Simulation summary

## a free-standing (-111) film of 5 cation layers cut from monoclinic (P21/c) Hf0.5Zr0.5O2, Hf and Zr in alternate planes, with 2 × (O replaced by 2 F) on each face per 44 Å² cell
r²SCAN on r²SCAN+rVV10 geometries results
remark: not checked against measurements
surface energy (mean of both faces, relative to the crystal and free HF and H2O at 0 K): -0.32 J/m2
energy relative to the bulk monoclinic (P21/c) phase and free HF and H2O at 0 K: -87.5 meV per cation
energy change from the bare film (per O replaced by 2 F, taking up HF and giving off H2O, negative if favorable): -2.079 eV
magnitude of the difference between its faces' vacuum levels: 0.87 eV

## substrate-free HfO2 film 5 cation layers thick, cut parallel to the (010) plane of the non-polar Pbcn crystal, indexed with a = 4.9 Å, b = 5.7 Å, c = 5.2 Å, no adsorbates
r²SCAN on r²SCAN+rVV10 geometries results
remark: not checked against measurements
surface energy (mean of both faces): 1.53 J/m2
energy relative to the bulk monoclinic (P21/c) phase: 580.8 meV per cation
energy of the crystal that it was cut from relative to the bulk monoclinic (P21/c) phase: 92.7 meV per cation
magnitude of the difference between its faces' vacuum levels: 0.01 eV

## slab model of the monoclinic ZrO2 (-111) surface (P21/c, free-standing, 2 cation layers), in-plane lattice constants optimized, areas taken before relaxation, unpassivated
LDA on r²SCAN+rVV10 geometries results
remark: not checked against measurements
surface energy (mean of both faces): 1.14 J/m2
energy relative to the bulk monoclinic (P21/c) phase: 790.8 meV per cation
magnitude of the difference between its faces' vacuum levels: 0.00 eV